First-principles data

[r²SCAN] KNa₂ScBr₆ (R3), Zr_Sc, 1 of 4 replaced: net spin magnetization integrated over the cell = 1 μB, maximum spin magnetic moment on a single atom = 0.707 μB
[r2SCAN+D3(BJ)-ATM] Y₄N₂STe₂ (C2/m), neutral V_Te, supercell size: 27 atoms (remark: doubtful: the moment doesn't fit the electron count, so bands are partly filled on this k-mesh): net spin magnetization integrated over the cell = 0.667 μB, maximum spin magnetic moment on a single atom = 0.032 μB
[r²SCAN] wurtzite BeO (P63mc), P substituting for O, 2.78% P: net spin magnetization integrated over the cell = 1 μB, maximum spin magnetic moment on a single atom = 0.298 μB
[GGA-PBEsol] 2H-ScCuO₂, Re_Sc, doped with 12.5% rhenium: net spin magnetization integrated over the cell = 2 μB, maximum spin magnetic moment on a single atom = 1.530 μB
[r2SCAN+D3(BJ)-ATM] Sc3In2AlN6 (P2/m), C substituting for N (next to 4 In and 2 Sc), 8.33% C: net spin magnetization integrated over the cell = 1 μB, maximum spin magnetic moment on a single atom = 0.446 μB
[PBEsol+SOC] Gd2Ti2O7 (Fd-3m), Ta substituting for Ti, 1 in 8 (remark: doubtful): net spin magnetization integrated over the cell = 54.84 μB, maximum spin magnetic moment on a single atom = 6.707 μB, maximum absolute site-resolved orbital moment m_orb = 0.079 μB
[r²SCAN] Cs₂MgI₄ (I4/mmm), neutral V_Mg, supercell size: 35 atoms (remark: doubtful: the moment doesn't fit the electron count, so bands are partly filled on this k-mesh): net spin magnetization integrated over the cell = 1.5 μB, maximum spin magnetic moment on a single atom = 0.284 μB
[GGA-PBEsol] Cd2B2O5 (P-1), Zn substituting for B (site 1 of 2), 1 in 8: net spin magnetization integrated over the cell = 1 μB, maximum spin magnetic moment on a single atom = 0.154 μB
[WC] CsBeBr₃ (C2/m), Se_Br (5-fold site), 1 of 24 replaced: net spin magnetization integrated over the cell = 1 μB, maximum spin magnetic moment on a single atom = 0.352 μB
[r²SCAN] antifluorite lithia, Ru_Li, 1 of 32 replaced: net spin magnetization integrated over the cell = 3 μB
[GGA-PBEsol] Mg₃CdSe₄ (P4̄3m), Cu_Cd, 1 of 8 replaced: net spin magnetization integrated over the cell = 1 μB, maximum spin magnetic moment on a single atom = 0.328 μB
[SCAN] Ag₂TlBiCl₆ (R3), neutral V_Ag (site 2 of 2), supercell size: 30 atoms (remark: doubtful): net spin magnetization integrated over the cell = 0.375 μB, maximum spin magnetic moment on a single atom = 0.083 μB
[r²SCAN] beta-indium monoselenide (P6₃/mmc), Rh_Se, 1 of 16 replaced (remark: doubtful: the moment doesn't fit the electron count, so bands are partly filled on this k-mesh): net spin magnetization integrated over the cell = 0.556 μB, maximum spin magnetic moment on a single atom = 0.071 μB
[GGA-PBEsol] Al₄PAs₃ (Pm), neutral Asᵢ, supercell size: 32 atoms (remark: doubtful): net spin magnetization integrated over the cell = 0.397 μB, maximum spin magnetic moment on a single atom = 0.049 μB
[r²SCAN] H₄MnO₂Br₂ (C2/m), Te_Br, 1 of 8 replaced (remark: not the ground state): net spin magnetization integrated over the cell = 19 μB, maximum spin magnetic moment on a single atom = 4.351 μB
[GGA-PBEsol] Mg₃Zn₄S₇ (Cm), neutral V_Zn (site 3 of 4), supercell size: 42 atoms (remark: doubtful: the moment doesn't fit the electron count, so bands are partly filled on this k-mesh): net spin magnetization integrated over the cell = 1.252 μB, maximum spin magnetic moment on a single atom = 0.170 μB
[rVV10] WMo₃S₆Te₂ (P3m1), Fe_Mo (site 3 of 3), doped with 8.33% iron (remark: doubtful: the moment doesn't fit the electron count, so bands are partly filled on this k-mesh): net spin magnetization integrated over the cell = 2.105 μB, maximum spin magnetic moment on a single atom = 1.958 μB
[r²SCAN] Ti₂Pt₂InBi (Fdd2), Au_Pt, 1 of 8 replaced: net spin magnetization integrated over the cell = 1 μB, maximum spin magnetic moment on a single atom = 0.829 μB
[GGA-PBEsol] silver aluminium sulfide (P3m1), Nb_Ag, 1 of 9 replaced (remark: doubtful: the moment doesn't fit the electron count, so bands are partly filled on this k-mesh): net spin magnetization integrated over the cell = 3.482 μB, maximum spin magnetic moment on a single atom = 1.481 μB
[r²SCAN] Ba2ScBiO6 (R-3), neutral Li interstitial, 30-atom cell (remark: doubtful): net spin magnetization integrated over the cell = 0.935 μB
[r2SCAN+D3(BJ)] InAl₃N₄ (Pm), neutral V_N (site 6 of 8), supercell size: 32 atoms (remark: doubtful: the moment doesn't fit the electron count, so bands are partly filled on this k-mesh): net spin magnetization integrated over the cell = 0.704 μB, maximum spin magnetic moment on a single atom = 0.039 μB
[HSE06] lithium azide (C2/m), Mg_Li, 1 of 12 replaced (remark: doubtful): net spin magnetization integrated over the cell = 0.253 μB, maximum spin magnetic moment on a single atom = 0.017 μB
[r²SCAN] galena (lead(II) sulfide), Mn_Pb, 1 of 16 replaced: net spin magnetization integrated over the cell = 5.002 μB, maximum spin magnetic moment on a single atom = 4.457 μB
[r²SCAN] SrRuCoO₆ (P312), neutral Oᵢ, supercell size: 27 atoms (remark: doubtful): net spin magnetization integrated over the cell = 3 μB, maximum spin magnetic moment on a single atom = 1.216 μB
[DD-PBE0] Ba3CaFe2O9 (P-3m1), neutral Fe vacancy, 30-atom cell (remark: doubtful: the moment doesn't fit the electron count, so bands are partly filled on this k-mesh): net spin magnetization integrated over the cell = 1.498 μB, maximum spin magnetic moment on a single atom = 2.428 μB
[r2SCAN+D3(BJ)] InGa5PSb5 (P3m1), Zn substituting for Ga (site 1 of 5), 1 in 20 (remark: doubtful: the moment doesn't fit the electron count, so bands are partly filled on this k-mesh): net spin magnetization integrated over the cell = 0.736 μB, maximum spin magnetic moment on a single atom = 0.056 μB
[r2SCAN+rVV10] ilmenite-type nickel(II) titanate, P_Ti, 1 of 8 replaced (remark: not the ground state): net spin magnetization integrated over the cell = 15 μB, maximum spin magnetic moment on a single atom = 1.639 μB
[PBEsol+U] PbPoMnO₆ (P312), neutral V_O, supercell size: 27 atoms: net spin magnetization integrated over the cell = 7 μB, maximum spin magnetic moment on a single atom = 2.994 μB
[TASK] orthorhombic lanthanum tantalate, Gd_La, 1 of 4 replaced: net spin magnetization integrated over the cell = 7 μB, maximum spin magnetic moment on a single atom = 6.748 μB
[GGA-PBEsol] MgZnO₂ (I4̄2d), neutral V_Mg, +0.75% biaxial strain in the (001) plane, 32-atom supercell: net spin magnetization integrated over the cell = 2 μB, maximum spin magnetic moment on a single atom = 0.340 μB
[mBEEF] WMoS₂Te₂ (R3m), N_S (next to 3 Mo), 1 of 8 replaced (remark: doubtful: the moment doesn't fit the electron count, so bands are partly filled on this k-mesh): net spin magnetization integrated over the cell = 0.778 μB, maximum spin magnetic moment on a single atom = 0.206 μB
[r2SCAN+D3(BJ)] Al2B4N5P (P1), S substituting for N (site 2 of 3), 1 in 15: net spin magnetization integrated over the cell = 1 μB, maximum spin magnetic moment on a single atom = 0.232 μB